First-principles data

r2SCAN predicts that B3 BeTe has an electronic permittivity by r2SCAN of 6.90. Experimentally, it has an electronic permittivity of 7 (zinc blende, 298 K, infrared reflection).
LDA predicts that Hf2ZrO in Cc has a formation energy of -1.57 eV per atom.